Within DFT (PBE), Ag₂CdSn (P3m1) (+1.5% biaxial strain in the (10-10) plane) is found to have a cell volume per atom of 21.6 Å3/atom. cubic barium yttrium tantalate was studied in MACE-MPA-0 (machine-learned potential), where its cell volume per atom equals 15.6 Å3/atom. HfGeSi₂O₈ (I4̄m2) (+1.6% biaxial strain in the (001) plane) was studied in DFT (PBE), where its cell volume per atom equals 10.7 Å3/atom. Within DFT (PBEsol), Co₃Zn₂O₈ (P6₃mc) (+0.5% biaxial strain in the (0001) plane) is found to have a cell volume per atom of 9.7 Å3/atom.